DFT results

Task: estimate the rev-vdW-DF2 result for CH2OH adsorbed on the Mo(110) surface with 2.3 preadsorbed EtCp ligands per nm² (1.75 nm² cell).
Answer: shortest bond from adsorbate C to surface Mo 2.24 Å, shortest bond from adsorbate H to surface Mo 2.16 Å, shortest bond from adsorbate O to surface Mo 2.29 Å, longest C-H bond length within the adsorbate 1.13 Å, C-O bond length within the adsorbate 1.50 Å and O-H bond length within the adsorbate 0.98 Å